Relaxed structures from a DFT study of Pt at the coincidence interface of Mo(110) with TiN(001)

They can include metastable forms and reference structures, such as a clean host or a free molecule. Learned potentials proposed many of the starting structures, and made any amorphous part.

A periodic cell (Mo69N40PtTi40), relaxed in r2SCAN with the first 32 atoms held:
150
Lattice="8.1857 0 0 1.819 10.29 0 0 0 22.2019" pbc="T T T"
N 4.09 0.006 18.455
N 6.087 2.063 18.514
N 3.911 8.24 18.514
N 8.182 0.006 18.633
Ti 6.169 0.065 18.627
Ti 4.034 2.012 18.583
Ti 6.021 4.099 18.626
Ti 3.978 6.204 18.626
Ti 5.964 8.291 18.583
Ti 3.829 10.238 18.627
N 2.019 2.012 18.674
Ti 8.172 2.114 18.725
N 4.009 4.093 18.707
N 8.087 4.115 18.713
Ti 1.993 4.153 18.685
N 1.911 6.188 18.713
N 5.989 6.21 18.707
Ti 8.005 6.15 18.685
Ti 1.826 8.189 18.725
N 7.979 8.291 18.674
Mo 4.085 3.926 20.912
Mo 5.914 6.377 20.912
Mo 2.296 1.406 21.02
Mo 7.702 8.897 21.02
Mo 7.676 1.219 21.227
Mo 5.025 1.287 21.184
Mo 6.89 3.856 21.203
Mo 3.109 6.447 21.203
Mo 4.973 9.016 21.184
Mo 2.322 9.084 21.227
Mo 1.296 3.853 21.275
Mo 8.702 6.45 21.275
Mo 3.179 2.595 1.12
Mo 5.884 2.57 1.105
Mo 5.004 5.141 1.103
Mo 4.119 7.714 1.104
Mo 6.822 7.685 1.119
Mo 5.911 10.286 1.071
Mo 1.372 0.035 1.166
Mo 0.46 2.543 1.178
Mo 2.306 5.134 1.157
Mo 7.7 5.146 1.158
Mo 9.543 7.738 1.18
Mo 8.632 10.244 1.164
Mo 2.293 1.269 3.36
Mo 5.002 1.274 3.369
Mo 7.725 1.272 3.377
Mo 1.361 3.846 3.387
Mo 4.103 3.838 3.354
Mo 6.818 3.844 3.372
Mo 3.195 6.416 3.366
Mo 5.908 6.421 3.362
Mo 8.644 6.418 3.375
Mo 2.292 8.986 3.388
Mo 5.013 8.989 3.365
Mo 7.718 8.998 3.354
Mo 0.469 2.538 5.581
Mo 5.917 2.54 5.584
Mo 3.205 2.558 5.613
Mo 2.296 5.119 5.581
Mo 5.006 5.117 5.594
Mo 7.712 5.13 5.615
Mo 4.12 7.683 5.603
Mo 6.824 7.694 5.6
Mo 9.54 7.697 5.579
Mo 3.196 10.27 5.593
Mo 5.915 10.267 5.582
Mo 8.629 10.254 5.608
Mo 7.734 1.192 7.811
Mo 2.304 1.284 7.804
Mo 1.375 3.787 7.812
Mo 6.943 3.769 7.788
Mo 4.167 3.903 7.837
Mo 3.117 6.404 7.764
Mo 8.729 6.407 7.796
Mo 7.679 8.908 7.826
Mo 2.268 8.996 7.813
Mo 4.92 8.959 7.844
Mo 5.03 1.279 7.87
Pt 5.963 6.343 7.968
Mo 3.647 10.112 9.949
Mo 6.394 0.122 9.963
Mo 3.715 2.094 10.018
Mo 8.33 2.459 9.977
Mo 1.622 7.862 10.015
Mo 5.738 4.112 10.072
Mo 2.191 4.571 10.085
Mo 7.779 5.873 10.081
Mo 4.215 6.376 10.092
Mo 6.195 8.265 10.059
Ti 4.078 0.035 12.056
Ti 8.173 0.024 12.082
Ti 1.985 2.1 12.102
Ti 6.081 2.085 12.097
Ti 7.986 8.24 12.121
Ti 3.891 8.269 12.131
N 2.02 0.025 12.166
N 6.139 0.033 12.161
N 4.019 2.077 12.188
N 8.137 2.094 12.175
N 6.027 4.122 12.243
Ti 8.091 4.135 12.169
Ti 3.987 4.158 12.185
Ti 1.889 6.207 12.208
N 3.948 6.226 12.248
Ti 5.994 6.189 12.237
N 1.834 8.249 12.194
N 5.956 8.276 12.211
N 1.954 4.16 12.254
N 8.028 6.179 12.256
N 4.082 0.023 14.239
Ti 2.029 0.019 14.278
Ti 6.135 0.028 14.273
N 8.173 0.022 14.274
N 1.99 2.078 14.304
Ti 4.032 2.066 14.29
N 6.085 2.075 14.269
Ti 8.135 2.078 14.289
N 3.99 4.135 14.346
Ti 6.033 4.12 14.335
N 8.084 4.135 14.342
Ti 3.951 6.206 14.344
Ti 1.844 8.256 14.299
N 3.898 8.256 14.288
Ti 5.951 8.271 14.296
N 7.993 8.253 14.311
Ti 1.952 4.137 14.351
N 1.899 6.194 14.354
N 5.992 6.194 14.358
Ti 8.031 6.186 14.36
N 2.036 0.015 16.444
Ti 4.085 0.014 16.436
N 6.136 0.013 16.441
N 4.039 2.068 16.446
N 5.952 8.249 16.448
Ti 8.179 0.015 16.48
Ti 1.983 2.061 16.504
Ti 6.098 2.061 16.454
N 8.136 2.066 16.478
N 1.946 4.126 16.524
Ti 3.988 4.122 16.53
N 6.045 4.128 16.491
Ti 8.097 4.116 16.509
Ti 1.895 6.197 16.507
N 3.946 6.186 16.495
Ti 6.002 6.193 16.52
N 8.045 6.19 16.527
N 1.853 8.251 16.483
Ti 3.89 8.257 16.457
Ti 8.009 8.256 16.509

A periodic cell (Mo69N40PtTi40), relaxed in r2SCAN with the first 32 atoms held:
150
Lattice="8.1857 0 0 1.819 10.29 0 0 0 22.2019" pbc="T T T"
N 4.09 0.006 18.455
N 6.087 2.063 18.514
N 3.911 8.24 18.514
N 8.182 0.006 18.633
Ti 6.169 0.065 18.627
Ti 4.034 2.012 18.583
Ti 6.021 4.099 18.626
Ti 3.978 6.204 18.626
Ti 5.964 8.291 18.583
Ti 3.829 10.238 18.627
N 2.019 2.012 18.674
Ti 8.172 2.114 18.725
N 4.009 4.093 18.707
N 8.087 4.115 18.713
Ti 1.993 4.153 18.685
N 1.911 6.188 18.713
N 5.989 6.21 18.707
Ti 8.005 6.15 18.685
Ti 1.826 8.189 18.725
N 7.979 8.291 18.674
Mo 4.085 3.926 20.912
Mo 5.914 6.377 20.912
Mo 2.296 1.406 21.02
Mo 7.702 8.897 21.02
Mo 7.676 1.219 21.227
Mo 5.025 1.287 21.184
Mo 6.89 3.856 21.203
Mo 3.109 6.447 21.203
Mo 4.973 9.016 21.184
Mo 2.322 9.084 21.227
Mo 1.296 3.853 21.275
Mo 8.702 6.45 21.275
Mo 4.09 0.003 1.071
Mo 3.177 2.601 1.119
Mo 5.88 2.575 1.103
Mo 5.002 5.148 1.099
Mo 4.118 7.719 1.106
Mo 6.82 7.69 1.113
Mo 1.369 0.041 1.162
Mo 0.459 2.549 1.176
Mo 2.304 5.141 1.157
Mo 7.697 5.152 1.158
Mo 9.541 7.743 1.178
Mo 8.629 10.249 1.166
Mo 2.289 1.281 3.363
Mo 4.996 1.287 3.363
Mo 7.719 1.283 3.376
Mo 1.369 3.848 3.384
Mo 4.096 3.856 3.366
Mo 6.818 3.864 3.354
Mo 3.187 6.427 3.366
Mo 5.901 6.429 3.365
Mo 8.641 6.431 3.374
Mo 2.28 9.004 3.384
Mo 4.998 8.992 3.35
Mo 7.714 9.005 3.363
Mo 5.918 2.591 5.545
Mo 1.369 0.001 5.602
Mo 0.467 2.557 5.587
Mo 3.203 2.565 5.633
Mo 2.281 5.136 5.593
Mo 4.996 5.136 5.613
Mo 7.719 5.135 5.586
Mo 4.098 7.707 5.588
Mo 6.813 7.7 5.605
Mo 9.536 7.715 5.582
Mo 5.895 10.258 5.561
Mo 8.623 10.281 5.6
Pt 5.043 1.286 7.719
Mo 7.743 1.233 7.825
Mo 2.295 1.309 7.838
Mo 1.315 3.816 7.806
Mo 6.838 3.8 7.791
Mo 3.108 6.446 7.781
Mo 5.91 6.395 7.844
Mo 8.652 6.426 7.805
Mo 2.288 9.03 7.809
Mo 7.733 8.952 7.81
Mo 4.066 3.908 7.907
Mo 5.009 9.014 7.855
Mo 6.255 0.185 9.961
Mo 3.922 2.022 10.018
Mo 8.316 2.431 9.987
Mo 1.61 7.875 9.998
Mo 6.245 8.259 10.05
Mo 3.622 10.169 9.956
Mo 5.757 4.089 10.117
Mo 2.176 4.523 10.079
Mo 7.811 5.799 10.106
Mo 4.248 6.291 10.082
Ti 4.083 0.01 12.052
Ti 8.176 0.017 12.096
Ti 1.996 2.087 12.122
Ti 6.091 2.071 12.129
Ti 7.998 8.228 12.12
Ti 3.903 8.256 12.122
N 2.029 0.013 12.159
N 6.147 0.014 12.157
N 4.026 2.067 12.185
N 8.143 2.081 12.176
N 1.959 4.144 12.25
Ti 3.986 4.14 12.205
Ti 8.099 4.118 12.201
Ti 1.898 6.194 12.192
Ti 6 6.182 12.222
N 1.846 8.235 12.178
N 5.964 8.259 12.212
N 6.035 4.109 12.267
N 3.956 6.214 12.252
N 8.035 6.168 12.269
N 4.088 0.014 14.239
Ti 2.034 0.007 14.272
Ti 6.142 0.016 14.275
N 8.18 0.011 14.273
N 1.994 2.068 14.305
Ti 4.034 2.056 14.288
N 6.091 2.064 14.282
Ti 8.143 2.068 14.293
Ti 6.036 4.114 14.345
Ti 3.955 6.199 14.345
Ti 1.852 8.246 14.294
N 3.904 8.248 14.281
N 8 8.244 14.312
Ti 5.958 8.259 14.298
Ti 1.958 4.13 14.354
N 3.997 4.126 14.354
N 8.09 4.127 14.352
N 1.905 6.186 14.351
N 5.997 6.186 14.36
Ti 8.039 6.181 14.361
N 2.039 0.01 16.442
Ti 4.088 0.009 16.438
N 6.138 0.009 16.441
N 4.042 2.063 16.446
Ti 8.182 0.009 16.477
Ti 1.987 2.057 16.504
Ti 6.1 2.056 16.455
N 8.14 2.061 16.48
N 1.949 4.122 16.525
Ti 3.992 4.118 16.53
N 6.047 4.125 16.497
Ti 8.099 4.113 16.507
Ti 1.897 6.194 16.508
N 3.949 6.183 16.497
Ti 6.005 6.19 16.529
N 8.048 6.186 16.53
N 1.857 8.247 16.48
N 5.955 8.244 16.45
Ti 3.895 8.253 16.455
Ti 8.011 8.251 16.51

A periodic cell (Mo69N40PtTi40), relaxed in r2SCAN with the first 32 atoms held:
150
Lattice="8.1857 0 0 1.819 10.29 0 0 0 22.2019" pbc="T T T"
N 4.09 0.006 18.455
N 6.087 2.063 18.514
N 3.911 8.24 18.514
N 8.182 0.006 18.633
Ti 6.169 0.065 18.627
Ti 4.034 2.012 18.583
Ti 6.021 4.099 18.626
Ti 3.978 6.204 18.626
Ti 5.964 8.291 18.583
Ti 3.829 10.238 18.627
N 2.019 2.012 18.674
Ti 8.172 2.114 18.725
N 4.009 4.093 18.707
N 8.087 4.115 18.713
Ti 1.993 4.153 18.685
N 1.911 6.188 18.713
N 5.989 6.21 18.707
Ti 8.005 6.15 18.685
Ti 1.826 8.189 18.725
N 7.979 8.291 18.674
Mo 4.085 3.926 20.912
Mo 5.914 6.377 20.912
Mo 2.296 1.406 21.02
Mo 7.702 8.897 21.02
Mo 7.676 1.219 21.227
Mo 5.025 1.287 21.184
Mo 6.89 3.856 21.203
Mo 3.109 6.447 21.203
Mo 4.973 9.016 21.184
Mo 2.322 9.084 21.227
Mo 1.296 3.853 21.275
Mo 8.702 6.45 21.275
Mo 4.086 0.009 1.073
Mo 3.171 2.608 1.117
Mo 5.873 2.584 1.103
Mo 4.995 5.153 1.101
Mo 4.111 7.726 1.104
Mo 6.816 7.702 1.113
Mo 1.365 0.055 1.162
Mo 8.635 2.56 1.18
Mo 2.295 5.153 1.157
Mo 7.688 5.164 1.157
Mo 9.535 7.756 1.178
Mo 8.624 10.261 1.165
Mo 5.001 9.022 3.349
Mo 2.277 1.296 3.364
Mo 4.984 1.305 3.361
Mo 7.703 1.301 3.377
Mo 1.343 3.864 3.363
Mo 4.085 3.871 3.363
Mo 6.789 3.882 3.379
Mo 3.177 6.443 3.366
Mo 5.885 6.45 3.367
Mo 8.622 6.453 3.371
Mo 2.272 9.016 3.38
Mo 7.705 9.02 3.371
Mo 2.243 5.146 5.54
Mo 1.354 0.025 5.597
Mo 4.07 0.014 5.588
Mo 6.792 0.015 5.594
Mo 3.178 2.596 5.613
Mo 5.886 2.591 5.588
Mo 8.631 2.586 5.581
Mo 4.964 5.173 5.648
Mo 7.699 5.168 5.584
Mo 4.088 7.744 5.581
Mo 6.79 7.728 5.609
Mo 9.54 7.735 5.594
Mo 2.273 1.31 7.797
Mo 7.72 1.327 7.81
Mo 4.1 3.834 7.847
Mo 1.355 3.902 7.792
Mo 6.892 3.891 7.791
Pt 3.093 6.469 7.777
Mo 8.623 6.526 7.808
Mo 4.897 8.905 7.848
Mo 7.679 9.009 7.8
Mo 2.22 9.11 7.815
Mo 5.011 1.298 7.854
Mo 5.921 6.374 7.877
Mo 6.438 0.115 9.962
Mo 3.751 2.011 10.04
Mo 8.392 2.459 10
Mo 1.72 7.856 9.981
Mo 6.237 8.26 10.02
Mo 3.622 10.159 9.966
Mo 5.715 4.061 10.08
Mo 2.267 4.467 10.105
Mo 7.848 5.783 10.059
Mo 4.19 6.239 10.122
Ti 5.921 10.286 12.045
Ti 0.012 0.002 12.094
Ti 2.01 2.077 12.132
Ti 6.102 2.053 12.11
Ti 3.926 8.242 12.109
Ti 8.015 8.211 12.101
N 2.041 -0.001 12.171
N 6.163 0.004 12.159
N 4.044 2.039 12.205
N 8.161 2.071 12.185
Ti 4.01 4.117 12.207
Ti 8.108 4.11 12.181
Ti 1.907 6.182 12.211
N 3.989 6.197 12.244
Ti 6.032 6.164 12.235
N 8.058 6.156 12.244
N 1.865 8.223 12.173
N 5.983 8.243 12.198
N 1.974 4.134 12.268
N 6.049 4.094 12.25
N 4.099 0.001 14.239
N 0.004 0.002 14.277
Ti 6.152 0.005 14.269
Ti 4.049 2.042 14.298
N 2.005 2.058 14.314
N 6.101 2.054 14.277
Ti 8.149 2.06 14.296
Ti 6.049 4.102 14.346
N 8.101 4.118 14.348
N 1.917 6.177 14.349
Ti 3.973 6.191 14.332
Ti 1.863 8.236 14.292
N 3.916 8.238 14.279
N 8.012 8.235 14.304
Ti 5.97 8.251 14.294
Ti 3.864 10.285 14.271
Ti 1.968 4.122 14.359
N 4.007 4.117 14.356
N 6.01 6.177 14.357
Ti 8.048 6.172 14.351
N 2.044 0.005 16.442
Ti 4.093 0.004 16.438
N 6.144 0.003 16.441
N 5.959 8.24 16.448
Ti 0.001 0.004 16.48
Ti 1.991 2.052 16.506
N 4.047 2.059 16.45
Ti 6.106 2.051 16.456
N 8.144 2.057 16.482
N 1.954 4.117 16.528
Ti 3.997 4.113 16.532
N 6.053 4.119 16.496
Ti 8.104 4.109 16.511
Ti 1.904 6.19 16.502
N 3.955 6.178 16.492
Ti 6.01 6.185 16.518
N 8.054 6.181 16.524
N 1.862 8.242 16.479
Ti 3.9 8.248 16.458
Ti 8.015 8.246 16.508

A periodic cell (Mo69N40PtTi40), relaxed in r2SCAN with the first 32 atoms held:
150
Lattice="8.1857 0 0 1.819 10.29 0 0 0 22.2019" pbc="T T T"
N 4.09 0.006 18.455
N 6.087 2.063 18.514
N 3.911 8.24 18.514
N 8.182 0.006 18.633
Ti 6.169 0.065 18.627
Ti 4.034 2.012 18.583
Ti 6.021 4.099 18.626
Ti 3.978 6.204 18.626
Ti 5.964 8.291 18.583
Ti 3.829 10.238 18.627
N 2.019 2.012 18.674
Ti 8.172 2.114 18.725
N 4.009 4.093 18.707
N 8.087 4.115 18.713
Ti 1.993 4.153 18.685
N 1.911 6.188 18.713
N 5.989 6.21 18.707
Ti 8.005 6.15 18.685
Ti 1.826 8.189 18.725
N 7.979 8.291 18.674
Mo 4.085 3.926 20.912
Mo 5.914 6.377 20.912
Mo 2.296 1.406 21.02
Mo 7.702 8.897 21.02
Mo 7.676 1.219 21.227
Mo 5.025 1.287 21.184
Mo 6.89 3.856 21.203
Mo 3.109 6.447 21.203
Mo 4.973 9.016 21.184
Mo 2.322 9.084 21.227
Mo 1.296 3.853 21.275
Mo 8.702 6.45 21.275
Mo 4.092 0.011 1.068
Mo 3.179 2.609 1.118
Mo 5.882 2.585 1.104
Mo 5.002 5.155 1.099
Mo 4.119 7.728 1.103
Mo 6.823 7.702 1.117
Mo 1.372 0.051 1.162
Mo 0.46 2.56 1.177
Mo 2.305 5.151 1.156
Mo 7.698 5.163 1.155
Mo 9.542 7.753 1.175
Mo 8.631 10.26 1.163
Mo 2.291 1.297 3.356
Mo 4.998 1.304 3.362
Mo 7.72 1.301 3.373
Mo 1.361 3.87 3.369
Mo 4.098 3.874 3.365
Mo 6.811 3.872 3.366
Mo 3.192 6.442 3.363
Mo 5.905 6.448 3.359
Mo 8.642 6.449 3.374
Mo 2.285 9.015 3.376
Mo 5.008 9.016 3.361
Mo 7.715 9.024 3.358
Mo 1.372 0.03 5.578
Mo 4.095 0.015 5.578
Mo 6.808 0.012 5.595
Mo 0.469 2.584 5.581
Mo 3.192 2.596 5.603
Mo 5.91 2.587 5.58
Mo 2.281 5.172 5.596
Mo 5.001 5.165 5.605
Mo 7.724 5.159 5.576
Mo 4.097 7.727 5.581
Mo 6.82 7.725 5.608
Mo 9.545 7.745 5.582
Mo 2.292 1.306 7.808
Mo 7.734 1.262 7.807
Mo 1.341 3.843 7.82
Mo 4.091 3.91 7.83
Mo 6.897 3.882 7.773
Mo 3.118 6.432 7.79
Mo 5.911 6.434 7.825
Mo 8.653 6.471 7.824
Mo 4.954 8.988 7.821
Mo 7.702 9.009 7.819
Mo 2.269 9.059 7.766
Mo 5.036 1.349 7.858
Mo 3.605 10.168 9.943
Mo 6.354 0.191 9.951
Mo 3.734 2.022 10.037
Mo 8.378 2.423 10.005
Pt 1.731 7.803 10.001
Mo 6.179 8.27 10.039
Mo 5.732 3.996 10.07
Mo 2.209 4.482 10.114
Mo 7.771 5.712 10.054
Mo 4.312 6.259 10.081
Ti 8.181 0.005 12.108
Ti 6.09 2.045 12.124
Ti 1.996 2.073 12.125
Ti 3.905 8.244 12.122
Ti 8.014 8.208 12.088
Ti 5.907 10.287 12.054
N 4.028 2.044 12.207
N 8.148 2.071 12.189
Ti 3.995 4.128 12.218
Ti 8.101 4.111 12.19
Ti 1.893 6.186 12.218
N 3.959 6.206 12.235
Ti 6.008 6.165 12.194
N 8.043 6.161 12.227
N 1.854 8.228 12.223
N 5.974 8.245 12.213
N 3.843 10.289 12.165
N 7.97 10.287 12.157
N 1.961 4.134 12.271
N 6.037 4.089 12.25
N 4.09 0.001 14.242
Ti 6.142 0 14.268
N 8.182 0.003 14.28
Ti 4.04 2.046 14.296
N 1.995 2.059 14.315
N 6.092 2.054 14.282
Ti 8.141 2.059 14.299
Ti 6.04 4.105 14.345
N 8.091 4.119 14.348
N 1.907 6.175 14.347
Ti 3.959 6.193 14.337
N 6 6.178 14.347
N 3.907 8.238 14.276
Ti 5.962 8.248 14.296
N 7.999 8.234 14.296
Ti 3.856 10.284 14.282
Ti 1.96 4.123 14.354
N 3.998 4.119 14.356
Ti 8.038 6.175 14.356
Ti 1.853 8.24 14.358
N 2.041 0.007 16.448
Ti 4.09 0.006 16.438
N 6.139 0.004 16.443
Ti 8.182 0.006 16.476
Ti 1.988 2.053 16.511
N 4.043 2.059 16.45
Ti 6.101 2.053 16.458
N 8.141 2.058 16.483
N 1.95 4.117 16.528
Ti 3.993 4.114 16.527
N 6.048 4.12 16.495
Ti 8.099 4.109 16.507
Ti 1.899 6.188 16.498
N 3.951 6.177 16.497
Ti 6.005 6.184 16.527
N 8.047 6.182 16.526
N 1.857 8.242 16.498
Ti 3.899 8.247 16.451
N 5.955 8.239 16.45
Ti 8.008 8.246 16.507

A periodic cell (Mo69N40PtTi40), relaxed in r2SCAN with the first 32 atoms held:
150
Lattice="8.1857 0 0 1.819 10.29 0 0 0 22.2019" pbc="T T T"
N 4.09 0.006 18.455
N 6.087 2.063 18.514
N 3.911 8.24 18.514
N 8.182 0.006 18.633
Ti 6.169 0.065 18.627
Ti 4.034 2.012 18.583
Ti 6.021 4.099 18.626
Ti 3.978 6.204 18.626
Ti 5.964 8.291 18.583
Ti 3.829 10.238 18.627
N 2.019 2.012 18.674
Ti 8.172 2.114 18.725
N 4.009 4.093 18.707
N 8.087 4.115 18.713
Ti 1.993 4.153 18.685
N 1.911 6.188 18.713
N 5.989 6.21 18.707
Ti 8.005 6.15 18.685
Ti 1.826 8.189 18.725
N 7.979 8.291 18.674
Mo 4.085 3.926 20.912
Mo 5.914 6.377 20.912
Mo 2.296 1.406 21.02
Mo 7.702 8.897 21.02
Mo 7.676 1.219 21.227
Mo 5.025 1.287 21.184
Mo 6.89 3.856 21.203
Mo 3.109 6.447 21.203
Mo 4.973 9.016 21.184
Mo 2.322 9.084 21.227
Mo 1.296 3.853 21.275
Mo 8.702 6.45 21.275
Mo 4.087 0.017 1.069
Mo 3.176 2.616 1.113
Mo 5.877 2.591 1.102
Mo 4.999 5.162 1.098
Mo 4.115 7.732 1.101
Mo 6.819 7.708 1.117
Mo 1.368 0.058 1.163
Mo 0.456 2.566 1.176
Mo 2.3 5.158 1.155
Mo 7.693 5.17 1.152
Mo 9.539 7.761 1.174
Mo 8.627 10.269 1.161
Mo 2.283 1.308 3.36
Mo 4.989 1.315 3.36
Mo 7.712 1.312 3.372
Mo 1.354 3.882 3.366
Mo 4.093 3.885 3.356
Mo 6.806 3.888 3.364
Mo 3.186 6.457 3.363
Mo 5.895 6.461 3.36
Mo 8.631 6.462 3.369
Mo 2.28 9.028 3.371
Mo 4.999 9.03 3.362
Mo 7.706 9.036 3.357
Mo 1.368 0.039 5.597
Mo 4.087 0.031 5.58
Mo 6.811 0.032 5.587
Mo 3.175 2.614 5.595
Mo 5.894 2.604 5.575
Mo 8.636 2.603 5.575
Mo 2.268 5.179 5.569
Mo 4.999 5.18 5.61
Mo 7.711 5.184 5.585
Mo 6.793 7.747 5.605
Mo 4.095 7.751 5.588
Mo 9.531 7.768 5.564
Mo 8.641 6.528 7.749
Mo 2.279 1.338 7.803
Mo 7.728 1.293 7.806
Mo 5.035 1.373 7.835
Mo 1.324 3.869 7.783
Mo 4.074 3.924 7.814
Mo 6.87 3.872 7.806
Mo 3.069 6.451 7.758
Mo 7.704 9.028 7.791
Mo 2.265 9.067 7.82
Mo 5.889 6.439 7.884
Mo 4.971 9.017 7.88
Mo 6.406 0.151 9.952
Mo 8.35 2.438 10.013
Pt 7.9 5.512 9.952
Mo 1.615 7.88 9.972
Mo 6.32 8.142 9.973
Mo 3.59 10.148 9.96
Mo 3.752 1.984 10.05
Mo 5.622 4.01 10.069
Mo 2.32 4.386 10.099
Mo 4.164 6.233 10.098
Ti 5.927 10.256 12.044
Ti 1.998 2.065 12.14
Ti 6.097 2.054 12.106
Ti 3.913 8.223 12.119
Ti 1.818 10.284 12.089
N 4.033 2.02 12.213
N 8.15 2.068 12.193
Ti 3.998 4.113 12.206
N 6.042 4.094 12.233
Ti 8.101 4.115 12.219
Ti 6.061 6.139 12.165
Ti 1.88 6.174 12.186
N 1.857 8.216 12.182
N 5.986 8.215 12.168
Ti 8.018 8.209 12.175
N 3.855 10.27 12.161
N 7.973 10.287 12.161
N 1.964 4.129 12.264
N 3.975 6.188 12.256
N 8.053 6.161 12.351
N 5.914 10.278 14.236
Ti 6.144 0.003 14.276
Ti 4.043 2.031 14.295
N 1.999 2.05 14.313
N 6.095 2.051 14.279
Ti 8.145 2.051 14.304
Ti 6.041 4.104 14.343
N 8.094 4.107 14.349
Ti 3.963 6.183 14.332
N 6.004 6.168 14.347
Ti 1.865 8.227 14.305
N 3.914 8.229 14.275
Ti 5.963 8.229 14.287
N 8.007 8.231 14.322
N 1.82 10.284 14.277
Ti 3.863 10.277 14.266
Ti 1.963 4.117 14.357
N 4.002 4.109 14.355
N 1.915 6.17 14.355
Ti 8.047 6.168 14.422
N 2.042 0 16.441
Ti 4.09 0.002 16.44
N 6.142 0.003 16.442
N 4.045 2.055 16.448
N 5.957 8.236 16.449
Ti 0 0.001 16.484
Ti 1.99 2.047 16.505
Ti 6.101 2.049 16.458
N 8.142 2.052 16.484
N 1.952 4.112 16.53
Ti 3.995 4.109 16.534
N 6.049 4.116 16.497
Ti 8.101 4.104 16.506
Ti 1.904 6.186 16.514
N 3.953 6.174 16.495
Ti 6.004 6.18 16.536
N 1.861 8.238 16.486
Ti 3.901 8.244 16.453
Ti 8.012 8.244 16.499
N 8.051 6.178 16.553

A slab (Mo69N40PtTi40), relaxed in r2SCAN with the first 32 atoms held:
150
Lattice="8.1857 0 0 1.819 10.29 0 0 0 33.25" pbc="T T F"
N 4.089 0.005 12.863
N 6.086 2.062 12.922
N 3.911 8.238 12.922
N 8.182 0.005 13.041
Ti 6.168 0.064 13.035
Ti 4.034 2.011 12.991
Ti 6.02 4.098 13.034
Ti 3.977 6.202 13.034
Ti 5.963 8.289 12.991
Ti 3.829 10.236 13.035
N 2.019 2.01 13.082
Ti 8.172 2.113 13.133
N 4.009 4.092 13.115
N 8.086 4.113 13.121
Ti 1.993 4.152 13.093
Ti 8.005 6.148 13.093
N 1.911 6.187 13.121
N 5.988 6.208 13.115
Ti 1.825 8.187 13.133
N 7.979 8.29 13.082
Mo 4.084 3.924 15.32
Mo 5.913 6.376 15.32
Mo 2.296 1.404 15.428
Mo 7.701 8.896 15.428
Mo 7.676 1.217 15.636
Mo 5.024 1.285 15.592
Mo 6.889 3.854 15.612
Mo 3.108 6.446 15.612
Mo 4.973 9.015 15.592
Mo 2.321 9.083 15.636
Mo 1.295 3.851 15.683
Mo 8.702 6.449 15.683
N 2.042 0.005 6.499
N 6.136 0.005 6.499
N 4.043 2.067 6.505
N 8.138 2.067 6.509
N 1.952 4.123 6.532
N 6.045 4.124 6.524
N 3.952 6.176 6.524
N 8.045 6.177 6.532
N 1.859 8.233 6.509
N 5.954 8.233 6.505
Ti 4.089 0.005 6.669
Ti 8.182 0.005 6.69
Ti 1.997 2.068 6.703
Ti 6.091 2.07 6.686
Ti 3.998 4.124 6.713
Ti 8.091 4.125 6.714
Ti 1.906 6.175 6.714
Ti 5.999 6.176 6.713
Ti 3.906 8.231 6.685
Ti 8 8.232 6.703
Ti 2.038 0.004 8.714
N 4.089 0.005 8.677
Ti 6.14 0.005 8.713
N 8.182 0.005 8.716
N 1.997 2.065 8.735
Ti 4.042 2.066 8.722
N 6.092 2.065 8.701
Ti 8.14 2.064 8.722
Ti 1.952 4.121 8.746
Ti 6.044 4.125 8.739
N 8.092 4.122 8.747
N 1.906 6.178 8.747
Ti 3.953 6.175 8.739
Ti 8.045 6.179 8.746
Ti 1.857 8.236 8.722
N 3.905 8.235 8.701
Ti 5.955 8.234 8.722
N 8 8.235 8.736
N 3.998 4.122 8.752
N 5.999 6.178 8.752
Ti 4.089 0.005 10.83
Ti 6.102 2.06 10.843
Ti 3.895 8.24 10.843
N 2.038 0.005 10.872
N 6.14 0.005 10.872
Ti 8.182 0.005 10.861
Ti 1.989 2.057 10.879
N 4.042 2.064 10.872
N 8.141 2.062 10.905
N 1.95 4.12 10.932
Ti 3.995 4.117 10.909
N 6.047 4.125 10.903
Ti 8.098 4.114 10.885
Ti 1.899 6.186 10.885
N 3.951 6.176 10.903
Ti 6.003 6.183 10.908
N 8.047 6.18 10.932
N 1.856 8.238 10.905
N 5.956 8.236 10.872
Ti 8.008 8.243 10.879
Mo 4.087 0.001 17.677
Mo 3.173 2.599 17.727
Mo 5.876 2.579 17.71
Mo 4.996 5.149 17.711
Mo 4.116 7.717 17.714
Mo 6.817 7.698 17.728
Mo 1.364 0.039 17.777
Mo 0.457 2.549 17.791
Mo 2.3 5.142 17.769
Mo 7.691 5.156 17.767
Mo 9.533 7.746 17.792
Mo 8.629 10.252 17.776
Mo 2.29 1.274 19.975
Mo 4.992 1.29 19.973
Mo 7.703 1.286 19.98
Mo 1.349 3.855 19.981
Mo 4.094 3.854 19.97
Mo 6.811 3.862 19.971
Mo 3.175 6.427 19.973
Mo 5.892 6.436 19.979
Mo 8.633 6.439 19.973
Mo 2.285 9.003 19.985
Mo 4.996 8.999 19.977
Mo 7.699 9.009 19.98
Mo 1.355 0.004 22.214
Mo 6.82 0.001 22.192
Mo 0.458 2.568 22.194
Mo 3.165 2.573 22.205
Mo 5.877 2.554 22.206
Mo 4.985 5.136 22.184
Mo 7.704 5.139 22.198
Mo 2.258 5.151 22.188
Mo 4.111 7.738 22.219
Mo 6.813 7.707 22.215
Mo 9.529 7.708 22.205
Mo 5.893 10.289 22.243
Mo 7.687 1.309 24.428
Mo 4.088 3.821 24.425
Mo 1.329 3.861 24.411
Mo 6.819 3.861 24.381
Mo 3.157 6.407 24.39
Mo 2.306 8.982 24.433
Mo 7.711 9.069 24.381
Mo 2.264 1.244 24.466
Mo 4.977 1.308 24.458
Mo 5.805 6.386 24.472
Mo 8.633 6.456 24.456
Mo 5.027 8.964 24.481
Mo 3.013 2.64 26.522
Mo 8.641 2.607 26.542
Mo 7.729 5.155 26.546
Mo 1.54 7.696 26.493
Pt 6.983 7.745 26.513
Mo 8.732 10.161 26.513
Mo 1.095 0.086 26.591
Mo 2.359 5.142 26.553
Mo 5.417 4.163 26.748
Mo 4.638 6.407 26.791
